First-principles data

M05-2X gives a neutral Se vacancy defect (site 2 of 5) in ordered In0.875Ga0.125Se0.625S0.375 [P3m1] (periodic cell with 48 atoms) a calculated maximum bandgap in the neighbourhood of the Fermi energy of 3.315 eV and a calculated highest occupied to lowest unoccupied eigenvalue gap of 3.315 eV.